{"compound": "an isolated pair of neutral Ti and Fe atoms", "system": "lowest electronic state found, relative to the separate atoms", "method": "scalar-relativistic ωB97M-V", "remark": "not checked against measurements", "E_int at R = 1.1 Å [eV]": 26.71, "E_int at R = 1.2 Å [eV]": 13.42, "E_int at R = 1.3 Å [eV]": 5.989, "E_int at R = 1.4 Å [eV]": 2.197, "E_int at R = 1.5 Å [eV]": 0.551}
{"compound": "two-atom system of uncharged Cd and Cs in free space", "system": "zero of energy at infinitely separated atoms, lowest electronic state obtained", "method": "scalar-relativistic ωB97M-V", "remark": "not checked against measurements", "E_int at R = 2.4 Å [eV]": 2.839, "E_int at R = 2.6 Å [eV]": 1.711, "E_int at R = 2.8 Å [eV]": 1.065, "E_int at R = 3 Å [eV]": 0.655, "E_int at R = 3.25 Å [eV]": 0.283, "E_int at R = 3.5 Å [eV]": 0.084}
{"compound": "an isolated pair of neutral Na and Hf atoms", "system": "lowest electronic state found, relative to the separate atoms", "method": "scalar-relativistic r2SCAN", "remark": "not checked against measurements; lacks spin-orbit coupling, which matters here", "E_int at R = 2.6 Å [eV]": 0.070, "E_int at R = 2.8 Å [eV]": -0.170}
{"compound": "two-atom system of uncharged Co and Tl in free space", "system": "zero of energy at infinitely separated atoms, lowest electronic state obtained", "method": "scalar-relativistic ωB97M-V", "remark": "not checked against measurements; lacks spin-orbit coupling, which matters here", "E_int at R = 1 Å [eV]": 184.1, "E_int at R = 1.1 Å [eV]": 119.4, "E_int at R = 1.2 Å [eV]": 78.26, "E_int at R = 1.3 Å [eV]": 51.10, "E_int at R = 1.4 Å [eV]": 33.31, "E_int at R = 1.5 Å [eV]": 21.80}